Computed values

| Formula | Space group | System | Theory | Remark | Result |
|---|---|---|---|---|---|
| B2Nb | P-3m1, no. 164 | substitutional vanadium on the Nb site, substituted fraction x = 1/18 | DFT-HSE06 | - | electronic DOS in a window of about ±0.4 eV centered on the Fermi energy 0.292 states/eV per atom |
| GaPtSc4Zn2 | R-3m, no. 166 | substitutional Hf on the Sc site (8-fold site), substituted fraction x = 1/16 | DFT-r2SCAN | - | electronic DOS in a window of about ±0.4 eV centered on the Fermi energy 0.503 states/eV per atom |
| Bi5S8 | F-43m | neutral S vacancy (4-fold site), 26-atom cell | DFT-HSE06 | - | electronic DOS in a window of about ±0.4 eV centered on the Fermi energy 0.001 states/eV per atom |
| La2Pt5Zn5 | Pmmm, no. 47 | neutral La-site vacancy (next to 10 Pt and 8 Zn), cell size N_atoms = 24 | BEEF-vdW | - | electronic DOS in a window of about ±0.4 eV centered on the Fermi energy 0.423 states/eV per atom |
| L12 Ag3Au | - | - | DFT-PBEsol | - | electronic DOS in a window of about ±0.4 eV centered on the Fermi energy 0.271 states/eV per atom |
| Ti2RhSi2 | P4/mbm | As substituting for Si, 1 in 12 | r²SCAN+SOC | - | electronic DOS in a window of about ±0.4 eV centered on the Fermi energy 0.502 states/eV per atom |
| PdSe6Ta2 | C2/m, no. 12 | neutral Se-site vacancy (site 2 of 3), cell size N_atoms = 27 | DFT (LDA) | - | electronic DOS in a window of about ±0.4 eV centered on the Fermi energy 0.235 states/eV per atom |
| ordered FeIr2Ga0.5Al0.5 | P4/mmm, no. 123 | - | vdW-DF-cx | - | electronic DOS in a window of about ±0.4 eV centered on the Fermi energy 0.786 states/eV per atom; spin polarisation of the electronic states near the Fermi level -65.57 %; highest spin magnetic moment among all atomic sites 3.072 μ_B |
| RhTaZr2 | P4/mmm, no. 123 | neutral Zr-on-Ta antisite, cell size N_atoms = 32 | optB88-vdW | - | electronic DOS in a window of about ±0.4 eV centered on the Fermi energy 0.924 states/eV per atom |
| CuNiP2Sr | I-4m2, no. 119 | substitutional Zn on the Ni site, substituted fraction x = 1/5 | r²SCAN+rVV10 | - | electronic DOS in a window of about ±0.4 eV centered on the Fermi energy 0.268 states/eV per atom |
| Pd12V | Im-3, no. 204 | substitutional Au on the Pd site, substituted fraction x = 1/24 | r²SCAN+SOC | - | electronic DOS in a window of about ±0.4 eV centered on the Fermi energy 1.153 states/eV per atom |
| Hf4InGaN2 | P-6m2 | O substituting for N, 1 in 8 | MGGAC | - | electronic DOS in a window of about ±0.4 eV centered on the Fermi energy 0.326 states/eV per atom |
| BaCu2Ge2Y | P-3m1, no. 164 | neutral Cu-on-Ge antisite, cell size N_atoms = 24 | DFT-r2SCAN | - | electronic DOS in a window of about ±0.4 eV centered on the Fermi energy 0.426 states/eV per atom |
| Si4Ti3W | Pmmm, no. 47 | - | TM | - | electronic DOS in a window of about ±0.4 eV centered on the Fermi energy 0.576 states/eV per atom |
| Ba4LaO12Ru3 | R-3m, no. 166 | - | DFT-PBEsol | not the ground state | electronic DOS in a window of about ±0.4 eV centered on the Fermi energy 0.451 states/eV per atom; spin polarisation of the electronic states near the Fermi level -32.17 %; highest spin magnetic moment among all atomic sites 1.018 μ_B |
| HfNiRuZn | Pmmm, no. 47 | - | WC | - | electronic DOS in a window of about ±0.4 eV centered on the Fermi energy 0.267 states/eV per atom |